Calculated properties

compound  symmetry  system  functional  result
orthorhombic Si$_{4}$TiW$_{2}$Zr  #25  -  LDA  density of states within about 0.4 eV of the Fermi energy 0.523 states/eV per atom
rhombohedral Hf$_{2}$N$_{5}$TiZr$_{2}$  #166  B substituting for N (next to 3 Hf and 3 Zr), 20% B doping  rVV10  density of states within about 0.4 eV of the Fermi energy 0.409 states/eV per atom
W3GeSi5  Cm  Ga substituting for Si (site 1 of 5), 1 in 15  PBEsol  density of states within about 0.4 eV of the Fermi energy 0.183 states/eV per atom
lautite (CuAsS)  Pnma  -  LDA  density of states within about 0.4 eV of the Fermi energy 0.100 states/eV per atom
tetragonal Al$_{2}$BLaRu$_{2}$  #123  neutral missing B atom, 24-atom simulation cell  r2SCAN  density of states within about 0.4 eV of the Fermi energy 0.507 states/eV per atom
monoclinic Si$_{6}$TaW$_{2}$  #12  Sc substituting for Ta, 1 of 5 replaced  r2SCAN  density of states within about 0.4 eV of the Fermi energy 0.199 states/eV per atom
tetragonal Ga$_{2}$In$_{2}$K  #139  neutral Ga on the In site, 25-atom simulation cell  r2SCAN  density of states within about 0.4 eV of the Fermi energy 0.296 states/eV per atom
rhombohedral CNTaTi  #160  -  RPBE  density of states within about 0.4 eV of the Fermi energy 0.333 states/eV per atom
A15 Nb3Pt  Pm-3n  neutral Pt vacancy, 32-atom cell  LDA  density of states within about 0.4 eV of the Fermi energy 1.103 states/eV per atom
trigonal MnP$_{2}$Ti  #164  Se substituting for P, 25% Se doping  PBEsol  density of states within about 0.4 eV of the Fermi energy 0.710 states/eV per atom; spin polarisation of the electronic states near the Fermi level -19.68 %; total spin magnetic moment of the cell 5.561 μ_B; maximum atom-resolved spin moment 2.798 μ_B
orthorhombic Mo$_{2}$Si$_{8}$TaTi  #21  neutral H at an interstitial site, 24-atom simulation cell  PBEsol  density of states within about 0.4 eV of the Fermi energy 0.383 states/eV per atom
orthorhombic Ag$_{2}$S$_{3}$Ta$_{2}$Te$_{3}$  #38  Cd substituting for Ag, 1 of 6 replaced  r2SCAN  density of states within about 0.4 eV of the Fermi energy 0.168 states/eV per atom